r²SCAN + transition-state theory run on H_i in a melt-quenched a-InGaZnO₄ model, dT/dt = -270 K/ps during the quench, number of atoms: 168, sample index: 4 (remark: a learned potential made the glass; the activation energy is too high, to judge by measurements) finished: log₁₀(D / cm² s⁻¹) at 100 °C for EF = E_CBM, including trapping at q = -1 = -19.9, log₁₀(D / cm² s⁻¹) at 200 °C for EF = E_CBM, including trapping at q = -1 = -16.1, log₁₀(D / cm² s⁻¹) at 300 °C for EF = E_CBM, including trapping at q = -1 = -13.6, log₁₀(D / cm² s⁻¹) at 400 °C for EF = E_CBM, including trapping at q = -1 = -11.9